Simulation summary

When an O atom (of a hydroxyl; neighbours Zn at 1.96 Å (which has 4 O), Zn at 2.06 Å (4 O), In at 2.24 Å (5 O); H at 0.979 Å; 0.98 Å from the defect) at interstitial H (charge -1; as a hydroxyl; nearest metals Zn at 2.2 Å, In at 2.3 Å, In at 2.4 Å, In at 2.6 Å and Zn at 2.7 Å) in amorphous In-Zn oxide (In:Zn = 2:1) is calculated with HSE06 ΔSCF on r2SCAN geometries (remark: a learned potential made the glass; it may ionize in a larger cell; metals trap two of the electrons, and in HSE06 such forms are almost never as stable as charge +1; includes a lasting rearrangement of the glass; without the cell's charged background, about 0.2 eV higher per unit of positive charge), the O 1s XPS binding energy shift vs. the mean over O atoms in the defect-free film is 1.65 eV.
When an O atom (in H2O2Zr; bonded to H and Zr, and to Hf of the surface) of the adsorbed product of the step O-H* + O-Zr(OH)3* → (O)2Zr(OH)2* + H2O (earlier: ZrCl4 binds at O-H and loses Cl as HCl, then H2O replaces the grafted group's Cl with OH, releasing HCl (three times)) on OH-terminated m-HfO2(-111) (terminal OH: 2.3 nm⁻², bridging OH: 2.3 nm⁻²) (surface coverage 0.76 nm⁻²) is calculated with HSE06 ΔSCF on r2SCAN+rVV10 geometries (remark: not checked against measurements; the product may have lower forms), the O 1s BE shift from O with 2 bonded H neighbors in H2O vapor is -2.67 eV.
When an O atom (in C10H14CuO4; bonded to C and Cu; one of 2 alike) of the adsorbed product of the step Cu(acac)2 → Cu(acac)* + acac* on pristine copper (111) substrate (surface coverage 1.14 nm⁻²) is calculated with RPBE ΔSCF on r2SCAN+rVV10 geometries (remark: not checked against measurements; the product may have lower forms), the work-function-corrected O 1s binding energy shift vs. O with 2 bonded H neighbours in H2O vapour (Φ of the adsorbate-free surface added) is -4.41 eV.
We ran r2SCAN ΔSCF on r2SCAN+rVV10 geometries on an O atom (in C10H24N3O3W; bonded to H and O; accepting 2 H bonds from O, donating an H bond to O) of the adsorbed product of the step O-W(NtBu)2(NMe2)* + O3 → O-W(NtBu)2(NMeCH2-OOOH)* (earlier: W(NtBu)2(NMe2)2 binds at O-H and loses NMe2 as HNMe2) on α-cristobalite SiO2(101) with 4.9 single silanols per nm² (coverage 0.61 per nm²) (remark: not checked against measurements; the product may have lower forms; less sure, as electrons probably drifted into a level that the hole pulls down) and found that its ΔBE(O 1s) vs. O bonded to O in O3(g) is -2.49 eV and its final-state effect on the oxygen 1s core-level shift from oxygen bonded to another O atom in an isolated O3 molecule is -1.78 eV.
When an O atom (of a hydroxyl; neighbours Ga at 1.99 Å (which has 5 O), Ga at 2.18 Å (6 O), In at 2.25 Å (6 O); H at 0.967 Å; 0.97 Å from the defect) at interstitial H (charge -1; as a hydroxyl; nearest metals Ga at 2.4 Å, Ga at 2.7 Å, In at 2.7 Å, Ga at 2.8 Å and In at 3.2 Å) in In-Ga-O in the amorphous phase (In:Ga at. ratio 1:5) is calculated with LAK ΔSCF on r2SCAN geometries (remark: a learned potential made the glass; it may ionize in a larger cell; metals trap two of the electrons, and in HSE06 such forms are almost never as stable as charge +1; without the cell's charged background, about 0.2 eV higher per unit of positive charge), the O 1s XPS binding energy shift vs. the mean over O atoms in the defect-free film is 1.68 eV.
We ran PBEsol ΔSCF on r2SCAN+rVV10 geometries on an O atom (in C3H7O; bonded to C, and to 3 Ta of the surface) of reacted iPrOH (split into C3H7O (on Ta) and H (on Ta)) on pristine tantalum (110) substrate (surface coverage 0.81 nm⁻²) (remark: not checked against measurements; other products may be lower) and found that its core-level O 1s binding-energy shift (relative to O bonded to H and C in gaseous iPrOH, after adding the adsorbate-free surface's work function) is -1.34 eV.
We ran HSE06 ΔSCF on r2SCAN geometries on an O atom (of a hydroxyl; neighbours Ga at 1.93 Å (which has 5 O), In at 2.23 Å (6 O); H at 0.987 Å; 0.99 Å from the defect) at interstitial H (charge +1; as a hydroxyl; nearest metals Ga at 2.4 Å, In at 2.6 Å, Ga at 2.7 Å, Ga at 3.1 Å and Ga at 3.2 Å) in amorphous indium gallium zinc oxide with an atomic ratio of In:Ga:Zn = 3:2:1 (remark: a learned potential made the glass; includes a lasting rearrangement of the glass; without the cell's charged background, about 0.2 eV higher per unit of positive charge) and found that its O 1s XPS binding energy shift vs. the mean over O atoms in the defect-free film is 1.34 eV.
We ran HSE06 ΔSCF on an O atom (bonded to 2 Si at 1.79 to 1.91 Å and 1 In at 2.19 Å; 2.4 Å from the defect's centre; 0.4 Å into the amorphous SiO2 from the interface) at interstitial O (charge -2; 1.6 Å into the amorphous SiO2 from the interface) in a stack of amorphous SiO2/amorphous InGaZnO4 heterostructure (remark: atoms' shifts narrowly missed their lab check; one small model of the interface; includes a wider rearrangement of the stack; atoms move off their sites) and found that its O 1s binding energy shift with respect to the same atom without the defect is -2.66 eV.
When an O atom (neighbours In at 2.05 Å (which has 6 O), In at 2.07 Å (6 O), In at 2.29 Å (5 O), In at 2.50 Å (4 O); 3.19 Å from the defect) at an O vacancy holding one H (charge -1; as H on metal; the missing O was bonded to 2 In and 2 Zn; nearest metals In at 1.4 Å, In at 2.3 Å, Zn at 2.4 Å, Zn at 3.1 Å and Zn at 3.1 Å) in amorphous indium gallium zinc oxide with an atomic ratio of In:Ga:Zn = 2:1:3 is calculated with HSE06 ΔSCF on r2SCAN geometries (remark: not checked against measurements; a learned potential made the glass; it may ionize in a larger cell; metals trap two of the electrons, and in HSE06 such forms are almost never as stable as charge +1; without the cell's charged background, about 0.2 eV higher per unit of positive charge), the O 1s XPS binding energy shift vs. the mean over O atoms in the defect-free film is -0.74 eV.
When an O atom (neighbours Ga at 1.81 Å (which has 4 O), Ga at 1.89 Å (5 O), Ga at 1.94 Å (5 O)) in amorphous form of Ga2O3 (melt-quench model no. 5, without defects) is calculated with LAK ΔSCF on r2SCAN geometries (remark: not checked against measurements; a learned potential made the glass), the O 1s XPS binding energy shift vs. the mean over O atoms in the defect-free film is -0.73 eV.
We ran PBEsol ΔSCF on HSE06 geometries on an O atom (bonded to 3 Zr at 2.04 to 2.09 Å; 2.3 Å from the defect's centre; 4.2 Å into the amorphous ZrO2 from the interface) at interstitial H (charge -1; 2.0 Å into the amorphous ZrO2 from the interface) in a stack of amorphous ZrO2/amorphous Al2O3 heterostructure (remark: atoms' shifts narrowly missed their lab check; one small model of the interface) and found that its O 1s binding energy shift with respect to the same atom without the defect is -0.22 eV, its O 1s initial-state shift referenced to the same atom without the defect is -0.21 eV and its final-state relaxation contribution to the O 1s BE shift vs. the same atom with no defect is -0.01 eV.
We ran LAK ΔSCF on r2SCAN geometries on an O atom (neighbours Ga at 1.84 Å (which has 4 O), In at 2.10 Å (6 O), In at 2.16 Å (5 O); 2.51 Å from the defect) at interstitial H (charge -1; as H on metal; nearest metals In at 1.8 Å, In at 1.9 Å, Ga at 2.6 Å, Ga at 3.0 Å and Ga at 3.1 Å) in In-Ga-O in the amorphous phase (In:Ga at. ratio 1:2) (remark: not checked against measurements; a learned potential made the glass; usually not the lowest form at this charge; includes a lasting rearrangement of the glass; without the cell's charged background, about 0.2 eV higher per unit of positive charge) and found that its O 1s XPS binding energy shift vs. the mean over O atoms in the defect-free film is -0.31 eV.